Task: estimate the HISS result for the monoclinic Pb3CdSSe3 (010) surface (space group Cm) (thickness t = 8.4 Å).
Answer: calculated smallest direct gap 2.422 eV